We ran harmonic transition-state theory on rev-vdW-DF2 on the reaction CH3CH2OH* + F* → CH3CH2O* + HF* on Ir(111) precovered with 11.6 F per nm² (1.03 nm² cell) (remark: this method missed its lab check on clean surfaces' barriers; only an estimate, as no saddle converged; may be too fast, as any rise to the separated fragments isn't counted) and found that its log10 of the forward reaction rate per site in s⁻¹ at unit coverages and 200 °C is 10.5, its log10 of the forward reaction rate per site in s⁻¹ at unit coverages and 300 °C is 11.0 and its log10 of the forward reaction rate per site in s⁻¹ at unit coverages and 400 °C is 11.3.

We ran harmonic transition-state theory on r2SCAN+rVV10//rev-vdW-DF2 on the reaction acac* + H2O* → Hacac* + OH* on Pt(111) (Hacac: acetylacetone (enol), acac: acetylacetonate) (remark: the same calculation in rev-vdW-DF2 missed its lab check on barriers) and found that its log10 of the forward reaction rate per site in s⁻¹ at unit coverages and 200 °C is 8.2, its log10 of the forward reaction rate per site in s⁻¹ at unit coverages and 300 °C is 8.7 and its log10 of the forward reaction rate per site in s⁻¹ at unit coverages and 400 °C is 9.1.

When the dissociation step *CH3NCCH2 → *CH3N + *CH2C on the (110) facet of NiAl terminated by both Al and Ni is calculated with harmonic transition-state theory on optB88-vdW//rev-vdW-DF2 (remark: the same calculation in rev-vdW-DF2 missed its lab check on barriers), the log10 of the forward rate constant in s⁻¹ at 200 °C is 1.2, the log10 of the forward rate constant in s⁻¹ at 300 °C is 3.3, the log10 of the forward rate constant in s⁻¹ at 400 °C is 4.8, the lg(k_rev/s⁻¹) at 300 °C, site-normalised, unit coverages is 1.9 and the common logarithm of the reaction probability per molecule striking the surface from the gas at 300 °C is -0.1.

When the reaction Ru(Me-amd)2* + H* → Ru(Me-amd)* + HMe-amd* on Al-terminated RuAl(100) (HMe-amd: N,N'-dimethylacetamidine, Me-amd: N,N'-dimethylacetamidinate) is calculated with harmonic transition-state theory on r2SCAN+rVV10//rev-vdW-DF2 (remark: the same calculation in rev-vdW-DF2 missed its lab check on barriers; only an estimate, as no saddle converged), the log10 of the forward reaction rate per site in s⁻¹ at unit coverages and 200 °C is -8.2, the log10 of the forward reaction rate per site in s⁻¹ at unit coverages and 300 °C is -4.3, the log10 of the forward reaction rate per site in s⁻¹ at unit coverages and 400 °C is -1.6 and the lg(k_rev/s⁻¹) at 300 °C, site-normalised, unit coverages is 3.1.

We ran harmonic transition-state theory on rev-vdW-DF2 on the reaction cyclo[CH(SiCl2)CHCHCHCH]* → (Cp)* + SiCl2* on Si-terminated C54-TiSi2(111) (remark: this method missed its lab check on barriers) and found that its log10 of the forward rate constant in s⁻¹ at 200 °C is 8.9, its log10 of the forward rate constant in s⁻¹ at 300 °C is 9.6 and its log10 of the forward rate constant in s⁻¹ at 400 °C is 10.0.

When scission of surface-bound CH3CHCH2N(CH3)CH3 into surface-bound CH3CHCH2 and N(CH3)2 on the Al termination of θ-CuAl2(001) is calculated with harmonic transition-state theory on rev-vdW-DF2 (remark: this method missed its lab check on barriers), the log10 of the forward rate constant in s⁻¹ at 200 °C is 3.7, the log10 of the forward rate constant in s⁻¹ at 300 °C is 5.7, the log10 of the forward rate constant in s⁻¹ at 400 °C is 7.0 and the lg(k_rev/s⁻¹) at 300 °C, site-normalised, unit coverages is 0.6.

We ran harmonic transition-state theory on RPBE//rev-vdW-DF2 on the SiF* + H* -> HF* + Si* step on the W(110) slab (remark: a lower path, on which other bonds change too, may exist) and found that its log10 of the forward reaction rate per site in s⁻¹ at unit coverages and 200 °C is -13.7, its log10 of the forward reaction rate per site in s⁻¹ at unit coverages and 300 °C is -8.9, its log10 of the forward reaction rate per site in s⁻¹ at unit coverages and 400 °C is -5.5 and its lg(k_rev/s⁻¹) at 300 °C, site-normalised, unit coverages is 7.5.

We ran harmonic transition-state theory on r2SCAN+rVV10//rev-vdW-DF2 on the reaction (Cp)* → CHCHCHCHCH* on Ni-terminated δ-Ni2Si(100) (axes b < a < c) (remark: the same calculation in rev-vdW-DF2 missed its lab check on barriers) and found that its log10 of the forward rate constant in s⁻¹ at 200 °C is 0.6, its log10 of the forward rate constant in s⁻¹ at 300 °C is 2.6, its log10 of the forward rate constant in s⁻¹ at 400 °C is 4.0 and its log10 of the reverse rate coefficient in s⁻¹ at 300 °C is 10.8.

We ran harmonic transition-state theory on rev-vdW-DF2 on CO2* dissociation to CO* + O* at the (111) surface of rhodium (remark: this method missed its lab check on barriers) and found that its log10 of the forward rate constant in s⁻¹ at 200 °C is 6.3, its log10 of the forward rate constant in s⁻¹ at 300 °C is 7.0, its log10 of the forward rate constant in s⁻¹ at 400 °C is 7.6, its lg(k_rev/s⁻¹) at 300 °C, site-normalised, unit coverages is 0.6 and its common logarithm of the reaction probability per molecule striking the surface from the gas at 300 °C is -5.4.

We ran harmonic transition-state theory on r2SCAN+rVV10//rev-vdW-DF2 on the reaction SiClI* → SiCl* + I* on Si-terminated tetragonal MoSi2(112) (remark: the same calculation in rev-vdW-DF2 missed its lab check on barriers) and found that its log10 of the forward rate constant in s⁻¹ at 200 °C is 11.2, its log10 of the forward rate constant in s⁻¹ at 300 °C is 11.4 and its log10 of the forward rate constant in s⁻¹ at 400 °C is 11.5.

When conversion of surface-bound cyclo[C(C(CH)(CH3))CHCHC(CH3)(O)CHCH] to cyclo[C(C(CH)(CH3))CCHC(CH3)(O)CHCH] by O adatoms, with OH* as co-product, on Ru(10-11) is calculated with harmonic transition-state theory on r2SCAN+rVV10//rev-vdW-DF2 (remark: the same calculation in rev-vdW-DF2 missed its lab check on barriers), the log10 of the forward reaction rate per site in s⁻¹ at unit coverages and 200 °C is -3.2, the log10 of the forward reaction rate per site in s⁻¹ at unit coverages and 300 °C is -0.4, the log10 of the forward reaction rate per site in s⁻¹ at unit coverages and 400 °C is 1.6 and the lg(k_rev/s⁻¹) at 300 °C, site-normalised, unit coverages is 0.6.

We ran harmonic transition-state theory on RPBE//rev-vdW-DF2 on the surface reaction SiBrCH3(a) → SiCH3(a) + Br(a) on the Si termination of TiSi(210) (unit cell axes b < c < a) and found that its log10 of the forward rate constant in s⁻¹ at 200 °C is 8.5, its log10 of the forward rate constant in s⁻¹ at 300 °C is 9.1, its log10 of the forward rate constant in s⁻¹ at 400 °C is 9.6 and its lg(k_rev/s⁻¹) at 300 °C, site-normalised, unit coverages is 11.6.

We ran harmonic transition-state theory on RPBE//rev-vdW-DF2 on *SiH4 → *SiH3 + *H on Mo(110) predosed with bromine to 6.2 atoms nm⁻² (A = 1.12 nm²) (remark: an adsorbed state may be short-lived; it may split as it lands) and found that its log10 of the forward rate constant in s⁻¹ at 200 °C is 12.5, its log10 of the forward rate constant in s⁻¹ at 300 °C is 12.7 and its log10 of the forward rate constant in s⁻¹ at 400 °C is 12.7.

We ran harmonic transition-state theory on optB88-vdW//rev-vdW-DF2 on the reaction Al(C2H5)3Cl* + ScCl2* → Al(C2H5)2Cl* + Sc(C2H5)Cl2* on Al/Sc-terminated Al3Sc(111) (remark: the same calculation in rev-vdW-DF2 missed its lab check on barriers; the saddle is only one stage's, and another may be higher; DFT didn't follow the whole path) and found that its log10 of the forward reaction rate per site in s⁻¹ at unit coverages and 200 °C is 10.5, its log10 of the forward reaction rate per site in s⁻¹ at unit coverages and 300 °C is 10.8, its log10 of the forward reaction rate per site in s⁻¹ at unit coverages and 400 °C is 11.1 and its lg(k_rev/s⁻¹) at 300 °C, site-normalised, unit coverages is 4.1.

When the IrH dissociation step (IrH* → Ir* + H*) on IrSi(011) with Si termination in the b < a < c setting is calculated with harmonic transition-state theory on rev-vdW-DF2 (remark: this method missed its lab check on barriers), the log10 of the forward rate constant in s⁻¹ at 200 °C is 5.2, the log10 of the forward rate constant in s⁻¹ at 300 °C is 6.6, the log10 of the forward rate constant in s⁻¹ at 400 °C is 7.5 and the lg(k_rev/s⁻¹) at 300 °C, site-normalised, unit coverages is 8.7.

When the reaction NH2NH* → NH2* + NH* on Hf/N-terminated HfN(100) is calculated with harmonic transition-state theory on optB88-vdW//rev-vdW-DF2 (remark: the same calculation in rev-vdW-DF2 missed its lab check on barriers; the program warned about an electronic state), the log10 of the forward rate constant in s⁻¹ at 200 °C is 7.9, the log10 of the forward rate constant in s⁻¹ at 300 °C is 8.9, the log10 of the forward rate constant in s⁻¹ at 400 °C is 9.6 and the lg(k_rev/s⁻¹) at 300 °C, site-normalised, unit coverages is -5.5.

When AlH(CH3)F(a) → AlH(CH3)(a) + F(a) on IrAl(110)-Al/Ir is calculated with harmonic transition-state theory on rev-vdW-DF2 (remark: this method missed its lab check on barriers; a bond is so stretched that an adsorbate may be little more than its pieces; the saddle has no imaginary mode on a rigid slab), the log10 of the forward rate constant in s⁻¹ at 200 °C is 1.7, the log10 of the forward rate constant in s⁻¹ at 300 °C is 3.7, the log10 of the forward rate constant in s⁻¹ at 400 °C is 5.1 and the lg(k_rev/s⁻¹) at 300 °C, site-normalised, unit coverages is 11.0.

We ran harmonic transition-state theory on rev-vdW-DF2 on the reaction MoOBr4* → MoBr4* + O* on Mo/N-terminated β-Mo2N(001) (remark: this method missed its lab check on barriers; the path may rise further; a much lower path may exist; only an estimate, as no saddle converged; further bonds break past the saddle) and found that its log10 of the forward rate constant in s⁻¹ at 200 °C is -3.6, its log10 of the forward rate constant in s⁻¹ at 300 °C is -0.7, its log10 of the forward rate constant in s⁻¹ at 400 °C is 1.3, its lg(k_rev/s⁻¹) at 300 °C, site-normalised, unit coverages is -3.6 and its common logarithm of the reaction probability per molecule striking the surface from the gas at 300 °C is 0.0.

When the reaction C2H2* → 2 CH* on Al-terminated γ-TiAl(110) is calculated with harmonic transition-state theory on RPBE//rev-vdW-DF2, the log10 of the forward rate constant in s⁻¹ at 200 °C is 10.0, the log10 of the forward rate constant in s⁻¹ at 300 °C is 10.6, the log10 of the forward rate constant in s⁻¹ at 400 °C is 11.0, the lg(k_rev/s⁻¹) at 300 °C, site-normalised, unit coverages is 5.9 and the common logarithm of the reaction probability per molecule striking the surface from the gas at 300 °C is 0.0.

We ran harmonic transition-state theory on optB88-vdW//rev-vdW-DF2 on the reaction C2H4* → 2 CH2* on Si/Ti-terminated Ti5Si3(0001) (remark: the same calculation in rev-vdW-DF2 missed its lab check on barriers; the program warned about an electronic state) and found that its log10 of the forward rate constant in s⁻¹ at 200 °C is 0.8, its log10 of the forward rate constant in s⁻¹ at 300 °C is 3.1, its log10 of the forward rate constant in s⁻¹ at 400 °C is 4.6 and its common logarithm of the reaction probability per molecule striking the surface from the gas at 300 °C is 0.0.

When the decomposition of adsorbed CH3C(CH3)N to adsorbed CH3C(CH2)N and adsorbed H on the nitrogen-terminated (10-11) face of ε-TaN is calculated with harmonic transition-state theory on optB88-vdW//rev-vdW-DF2 (remark: the same calculation in rev-vdW-DF2 missed its lab check on barriers), the log10 of the forward rate constant in s⁻¹ at 200 °C is 6.1, the log10 of the forward rate constant in s⁻¹ at 300 °C is 7.3, the log10 of the forward rate constant in s⁻¹ at 400 °C is 8.1 and the lg(k_rev/s⁻¹) at 300 °C, site-normalised, unit coverages is -1.9.

We ran harmonic transition-state theory on RPBE//rev-vdW-DF2 on Al(N(CH3)2)I* decomposition to Al(N(CH3)2)* + I* on the aluminum-terminated (110) surface of Al3Ta and found that its log10 of the forward rate constant in s⁻¹ at 200 °C is 5.3, its log10 of the forward rate constant in s⁻¹ at 300 °C is 6.5, its log10 of the forward rate constant in s⁻¹ at 400 °C is 7.4 and its lg(k_rev/s⁻¹) at 300 °C, site-normalised, unit coverages is 11.9.

We ran harmonic transition-state theory on RPBE//rev-vdW-DF2 on the elementary step SiHN(CH3)2* + * → SiN(CH3)2* + H* on Mo5Si3(110) with Si termination and found that its log10 of the forward rate constant in s⁻¹ at 200 °C is 8.4, its log10 of the forward rate constant in s⁻¹ at 300 °C is 9.2, its log10 of the forward rate constant in s⁻¹ at 400 °C is 9.8 and its lg(k_rev/s⁻¹) at 300 °C, site-normalised, unit coverages is 5.6.

We ran harmonic transition-state theory on r2SCAN+rVV10//rev-vdW-DF2 on OC(O)CC(O)CFO* dissociation to OC(O)CC(O)CO* + F* at the (111) surface of copper (remark: the same calculation in rev-vdW-DF2 missed its lab check on barriers; a lower path, on which other bonds change too, may exist) and found that its log10 of the forward rate constant in s⁻¹ at 200 °C is 1.0, its log10 of the forward rate constant in s⁻¹ at 300 °C is 3.2, its log10 of the forward rate constant in s⁻¹ at 400 °C is 4.8 and its lg(k_rev/s⁻¹) at 300 °C, site-normalised, unit coverages is 4.9.